Zr2TaGe2 (P4/mbm) was studied in PET-OMat-S (machine-learned potential), where its ΔH<sub>f</sub> equals -0.73 eV/atom.
TiAg4Al (Cmmm) was studied in r2SCAN meta-GGA, where its ΔH<sub>f</sub> equals -0.02 eV/atom.
ordered Cs<sub>0.5</sub>Rb<sub>0.5</sub>Ag<sub>3</sub>Se<sub>2</sub> (Cm) was studied in r2SCAN meta-GGA, where its ΔH<sub>f</sub> equals -0.53 eV/atom.
BeZn<sub>2</sub>S<sub>3</sub> (Imm2) was studied in PET-OMAD-S+D3(BJ) (machine-learned potential), where its ΔH<sub>f</sub> equals -0.97 eV/atom.
Within r2SCAN meta-GGA, CuInGa<sub>3</sub> (P2<sub>1</sub>/m) is found to have a ΔH<sub>f</sub> of 0.02 eV/atom.
Within DFT (PBEsol), K<sub>2</sub>TeI<sub>2</sub>Br<sub>2</sub> (Fmmm) is found to have a ΔH<sub>f</sub> of -1.15 eV/atom.
Within DFT (PBEsol), orthorhombic Al₂MnWO₈ (Cmmm) is found to have a ΔH<sub>f</sub> of -2.41 eV/atom.
Within HSE06 hybrid DFT, ZnGa2S2TeSe (P1) is found to have a ΔH<sub>f</sub> of -0.72 eV/atom.
Within MACE-MPA-0 (machine-learned potential), VRu<sub>2</sub>Si (P4<sub>2</sub>/mmc) is found to have a ΔH<sub>f</sub> of -0.52 eV/atom.
W2MoGe3Si3 (I4mm) was studied in HSE06 hybrid DFT (remark: doubtful: it includes the strain energy of another functional's geometry), where its ΔH<sub>f</sub> equals -0.21 eV/atom.
Within PET-MAD-S 1.6 (machine-learned potential), Ge8SnSi (Cm) is found to have a ΔH<sub>f</sub> of 0.03 eV/atom.
Sc<sub>3</sub>RuCoAl<sub>4</sub> (P-6) was studied in optPBE-vdW, where its ΔH<sub>f</sub> equals -0.58 eV/atom.
W4Mn5Cr3Ge2Si2 (Fmm2) was studied in MACE-MPA-0 (machine-learned potential), where its ΔH<sub>f</sub> equals -0.08 eV/atom.
ThCr2Si2-type SrCo<sub>2</sub>Si<sub>2</sub> was studied in r2SCAN meta-GGA, where its ΔH<sub>f</sub> equals -0.47 eV/atom.
Ti<sub>2</sub>ZrNi<sub>4</sub>Si<sub>4</sub> (Immm) was studied in PET-OMat-S (machine-learned potential), where its ΔH<sub>f</sub> equals -0.83 eV/atom.
SnAu<sub>2</sub>F<sub>8</sub> (P-1) was studied in r2SCAN+D3(BJ), where its ΔH<sub>f</sub> equals -1.74 eV/atom.
Within DFT (PBEsol), ZrSnS4 (P21) is found to have a ΔH<sub>f</sub> of -0.90 eV/atom.
Within DFT (PBEsol), Ti<sub>3</sub>Se (Pm-3n) is found to have a ΔH<sub>f</sub> of -0.47 eV/atom.
Within r2SCAN meta-GGA, Cu2Ga6AsP3Te4 (Fmm2) is found to have a ΔH<sub>f</sub> of -0.39 eV/atom.
Zr<sub>2</sub>VCoCu<sub>2</sub> (C2/m) was studied in PET-OMat-S (machine-learned potential), where its ΔH<sub>f</sub> equals -0.10 eV/atom.
Within r2SCAN+rVV10, tetragonal CsRbMgI₄ (I4mm) is found to have a ΔH<sub>f</sub> of -1.73 eV/atom.
Within r2SCAN meta-GGA, HfNb7C6Si2 (P3m1) is found to have a ΔH<sub>f</sub> of -0.70 eV/atom.
NbV5C4 (P4/m) was studied in RPA@r2SCAN, where its ΔH<sub>f</sub> equals -0.28 eV/atom.
CSi<sub>7</sub> (C2/m) was studied in r2SCAN-L (remark: doubtful: it includes the strain energy of another functional's geometry), where its ΔH<sub>f</sub> equals 0.93 eV/atom.